1. rhombohedral Mg$_2$NBr (R$\bar{3}$m, #166): PET-OMat-S+D3(BJ) (machine-learned potential) softest optical mode frequency at q = 0 (negative if unstable) 84.26 1/cm, mean phonon thermal conductivity κ$_{ph}$ at a temperature of 300 K 8.153 W/m·K, lattice contribution to the thermal conductivity normal to the c axis at 300 K 9.723 W/m·K, c-axis component of the lattice thermal conductivity tensor at 300 K 5.011 W/m·K, Tr(κ$_L$)/3 at 300 K with zero isotopic mass variance 8.350 W/m·K
2. rhombohedral Cu$_3$VS$_3$Se (R3m, #160): DFT (PBEsol) softest optical mode frequency at q = 0 (negative if unstable) 88.20 1/cm, relative permittivity ε$_r$ (electronic contribution, averaged over directions) 7.915, mean phonon thermal conductivity κ$_{ph}$ at a temperature of 300 K 10.71 W/m·K, lattice contribution to the thermal conductivity normal to the c axis at 300 K 10.20 W/m·K, c-axis component of the lattice thermal conductivity tensor at 300 K 11.73 W/m·K, Tr(κ$_L$)/3 at 300 K with zero isotopic mass variance 11.00 W/m·K
3. orthorhombic Mg$_2$InPN$_4$ (Pmn2$_1$, #31): MACE-MPA-0 (machine-learned potential) softest optical mode frequency at q = 0 (negative if unstable) 98.98 1/cm
4. monoclinic In$_3$GaP$_2$Sb$_2$ (C2/m, #12), at the lattice parameters of In$_3$GaAs$_2$Sb$_2$: HSE06 hybrid DFT softest optical mode frequency at q = 0 (negative if unstable) -101.1 1/cm
5. rhombohedral BaPdZn$_2$ (R3m, #160): HSE06 hybrid DFT softest optical mode frequency at q = 0 (negative if unstable) 46.26 1/cm
6. orthorhombic RbKPdBr$_4$ (Pmmm, #47): r2SCAN meta-GGA softest optical mode frequency at q = 0 (negative if unstable) 50.60 1/cm, relative permittivity ε$_r$ (electronic contribution, averaged over directions) 2.895, zero-frequency electronic refractive index (directional average) 1.702
7. hexagonal HfTaAlC (P$\bar{6}$m2, #187): MACE-MPA-0 (machine-learned potential) softest optical mode frequency at q = 0 (negative if unstable) 53.34 1/cm
8. LiTaIrIn (F-43m): PET-OMat-S (machine-learned potential) softest optical mode frequency at q = 0 (negative if unstable) 143.8 1/cm
9. BiInSb2S6 (Cm), at 2 GPa: HSE06+D3(BJ) softest optical mode frequency at q = 0 (negative if unstable) 57.91 1/cm
10. rhombohedral AlTe (R$\bar{3}$m, #166): rev-vdW-DF2 softest optical mode frequency at q = 0 (negative if unstable) 48.76 1/cm, c-axis component of the lattice thermal conductivity tensor at 300 K 1.544 W/m·K
11. tetragonal BaAu$_2$Sn$_2$ (I4/mmm, #139), shear strain of +1.5% between the [110] and [001] directions: HSE06 hybrid DFT softest optical mode frequency at q = 0 (negative if unstable) 46.06 1/cm
12. rhombohedral K$_3$ScCl$_6$ (R$\bar{3}$, #148), under uniaxial strain of +0.8% in the [0001] direction: DFT (PBEsol) softest optical mode frequency at q = 0 (negative if unstable) 56.50 1/cm
13. tetragonal MgCrO$_2$ (P4/mmm, #123): SOGGA (remark: not the ground state) softest optical mode frequency at q = 0 (negative if unstable) 225.4 1/cm
14. LaSF (Pnma): r2SCAN meta-GGA softest optical mode frequency at q = 0 (negative if unstable) 46.75 1/cm, mean phonon thermal conductivity κ$_{ph}$ at a temperature of 300 K 5.359 W/m·K, Tr(κ$_L$)/3 at 300 K with zero isotopic mass variance 5.364 W/m·K
15. orthorhombic WPd$_2$ (Immm, #71), +1% isotropic strain within the (001) plane: HSE06 hybrid DFT softest optical mode frequency at q = 0 (negative if unstable) 112.9 1/cm
16. rhombohedral Sc$_2$IrNi$_3$ (R$\bar{3}$m, #166): HSE06 hybrid DFT softest optical mode frequency at q = 0 (negative if unstable) 88.35 1/cm